Simulation summary

alpha-GeSe [Pnma], +1% uniaxial strain along [010], other dimensions held
functional: rVV10
energy relative to the unstrained cell: 0.613 meV/atom
uniaxial stress, positive in tension: 0.773 GPa